Simulation summary

When a nanosheet of PtSe2 (+2% biaxial strain in its plane) is calculated with SevenNet-0 (machine-learned potential), the total energy per atom referenced to zero strain is 3.248 meV per atom and the mean in-plane 2D stress (positive = tensile) is 0.647 N/m. We ran DFT (LDA) on Sn4S5Se3 in P3m1, No. 156 (+1% biaxial strain in the (0001) plane) and found that its total energy per atom referenced to zero strain is 2.035 meV per atom and its average in-plane stress (tensile positive) is 1.407 GPa. When HfZrSi4 in Pmma, No. 51 (-0.5% biaxial strain in the (010) plane) is calculated with PET-OMAD-S (machine-learned potential), the total energy per atom referenced to zero strain is 0.572 meV per atom and the average in-plane stress (tensile positive) is -1.127 GPa. We ran DFT (PBE) on Cs2CrCl4 in I4/mmm, No. 139 (+2% biaxial strain in the (001) plane) (remark: doubtful: it includes the strain energy of another functional's geometry) and found that its total energy per atom referenced to zero strain is -6.463 meV per atom. We ran DFT (PBE) on SiGe in R-3m, No. 166 (-1% biaxial strain in the (0001) plane) and found that its total energy per atom referenced to zero strain is 2.593 meV per atom and its average in-plane stress (tensile positive) is -1.900 GPa. When Li2TaNbO6 in I4mm, No. 107 (+1.5% biaxial strain in the (001) plane, other dimensions held) is calculated with BLYP, the total energy per atom referenced to zero strain is 5.161 meV per atom and the average in-plane stress (tensile positive) is 4.696 GPa. When Cu2InGaSe4 in I-4, No. 82 (+1.5% biaxial strain in the (100) plane) is calculated with CHGNet 0.3.0 (machine-learned potential), the total energy per atom referenced to zero strain is 0.743 meV per atom and the average in-plane stress (tensile positive) is 0.349 GPa. When LuSi2NbO8 in I-4m2, No. 119 (-1.5% biaxial strain in the (001) plane) is calculated with SevenNet-l3i5+D3(BJ) (machine-learned potential), the total energy per atom referenced to zero strain is 6.351 meV per atom and the average in-plane stress (tensile positive) is -6.365 GPa. We ran rigid-ion Morse (force field) on Sn2GeSiO8 in I-4, No. 82 (+0.75% biaxial strain in the (100) plane) and found that its total energy per atom referenced to zero strain is 0.088 meV per atom and its average in-plane stress (tensile positive) is 0.656 GPa. We ran DFT (PBE) on alpha-Ga2O3 in R-3c, No. 167 (-1.5% biaxial strain in the (11-20) plane) and found that its total energy per atom referenced to zero strain is 5.304 meV per atom and its average in-plane stress (tensile positive) is -5.449 GPa. We ran PET-MAD-S 1.6+D3(BJ) (machine-learned potential) on HfGeSi2O8 in Imm2, No. 44 (-2% biaxial strain in the (001) plane) and found that its total energy per atom referenced to zero strain is 10.74 meV per atom and its average in-plane stress (tensile positive) is -9.575 GPa. We ran rigid-ion Morse (force field) on Ba2SrTi3O9 in Cmmm (+2% biaxial strain in the (001) plane, other dimensions held) and found that its total energy per atom referenced to zero strain is 10.63 meV per atom and its average in-plane stress (tensile positive) is 6.417 GPa. When tetradymite-type Sb2SeTe2 in R-3m (+2.25% biaxial strain in the (0001) plane) is calculated with PBE+D3(BJ), the total energy per atom referenced to zero strain is 6.894 meV per atom and the average in-plane stress (tensile positive) is 1.630 GPa. When Ti5SiN8 in F-43m, No. 216 (+1% biaxial strain in the (001) plane) is calculated with GFN1-xTB (tight binding), the total energy per atom referenced to zero strain is 1.517 meV per atom and the average in-plane stress (tensile positive) is 2.592 GPa. When SnZn3Hf4O12 in Im-3, No. 204 (+2.4% uniaxial strain along [110], other dimensions held) is calculated with PET-OMat-S (machine-learned potential), the total energy per atom referenced to zero strain is 6.120 meV per atom and the σ (uniaxial, tension positive) is 6.557 GPa. When Mn3Fe3Sn2 in P-6m2, No. 187 (-1.5% biaxial strain in the (0001) plane) is calculated with MACE-MPA-0 (machine-learned potential), the total energy per atom referenced to zero strain is 4.306 meV per atom and the average in-plane stress (tensile positive) is -3.341 GPa. When Nb2WTiO8 in Pm, No. 6 (-0.8% biaxial strain in the (001) plane) is calculated with DFT (r2SCAN) (remark: doubtful), the total energy per atom referenced to zero strain is 1.395 meV per atom. We ran PET-MAD-S 1.6 (machine-learned potential) on Sn3SeTe2 in C2/m, No. 12 (+1.6% uniaxial strain along [010], other dimensions held) and found that its total energy per atom referenced to zero strain is 1.661 meV per atom and its σ (uniaxial, tension positive) is 1.039 GPa. When MnCoTe2 in Pmma, No. 51 (-1% biaxial strain in the (001) plane) is calculated with SevenNet-l3i5 (machine-learned potential), the total energy per atom referenced to zero strain is 2.222 meV per atom and the average in-plane stress (tensile positive) is -2.076 GPa. We ran DFT (PBE) on YAgO2 in P6_3/mmc, No. 194 (+2.4% biaxial strain in the (0001) plane) and found that its total energy per atom referenced to zero strain is 9.956 meV per atom and its average in-plane stress (tensile positive) is 4.003 GPa. We ran DFT (PBEsol) on HfZrTi2O8 in P-4m2, No. 115 (-2.4% biaxial strain in the (110) plane, other dimensions held) and found that its total energy per atom referenced to zero strain is 19.70 meV per atom and its average in-plane stress (tensile positive) is -10.39 GPa. We ran PET-OMat-S+D3(BJ) (machine-learned potential) on W3MoSe6Te2 in Pmm2, No. 25 (+5.4% shear strain between [010] and [001]) and found that its total energy per atom referenced to zero strain is 2.580 meV per atom and its shear stress component is 0.571 GPa. When Pb3ZrSn2O9 in Pmm2, No. 25 (+1% biaxial strain in the (001) plane) is calculated with PET-OMAD-S (machine-learned potential), the total energy per atom referenced to zero strain is 2.061 meV per atom and the average in-plane stress (tensile positive) is 2.345 GPa. When MgZn3O4 in P-43m, No. 215 (+1.5% uniaxial strain along [001]) is calculated with DFT (PBE), the total energy per atom referenced to zero strain is 0.500 meV per atom and the σ (uniaxial, tension positive) is 0.938 GPa. We ran MACE-MPA-0 (machine-learned potential) on InAlO3 in R3m, No. 160 (-2.25% biaxial strain in the (10-10) plane, other dimensions held) and found that its total energy per atom referenced to zero strain is 15.12 meV per atom and its average in-plane stress (tensile positive) is -10.19 GPa. We ran Tersoff (force field) on GeSi3 in P3m1, No. 156 (-1.2% biaxial strain in the (0001) plane) and found that its total energy per atom referenced to zero strain is 3.925 meV per atom and its average in-plane stress (tensile positive) is -2.576 GPa. When Zn5Se2Te3 in I-4m2, No. 119 (+3% uniaxial strain along [001], other dimensions held) is calculated with PET-OMat-S+D3(BJ) (machine-learned potential), the total energy per atom referenced to zero strain is 5.072 meV per atom and the σ (uniaxial, tension positive) is 2.045 GPa. When ZrTi3N4 in C2/m, No. 12 (+1.5% uniaxial strain along [001], other dimensions held) is calculated with GFN1-xTB (tight binding), the total energy per atom referenced to zero strain is 2.907 meV per atom and the σ (uniaxial, tension positive) is 5.510 GPa. We ran PET-MAD-S 1.6 (machine-learned potential) on 18H-SiC in P3m1 (+1% biaxial strain in the (11-20) plane) and found that its total energy per atom referenced to zero strain is 3.225 meV per atom and its average in-plane stress (tensile positive) is 4.932 GPa. We ran DFT (PBE) on a nanosheet of MoSeTe (+0.5% biaxial strain in its plane) and found that its total energy per atom referenced to zero strain is 0.470 meV per atom and its mean in-plane 2D stress (positive = tensile) is 0.572 N/m. We ran EAM (force field) on Ti3W4 in Fmmm (+1.6% uniaxial strain along [001], other dimensions held) and found that its total energy per atom referenced to zero strain is 4.058 meV per atom and its σ (uniaxial, tension positive) is 4.763 GPa. When a sheet of Sb2Se3 (-2% biaxial strain in its plane) is calculated with SevenNet-0 (machine-learned potential), the total energy per atom referenced to zero strain is 2.561 meV per atom and the mean in-plane 2D stress (positive = tensile) is -0.430 N/m.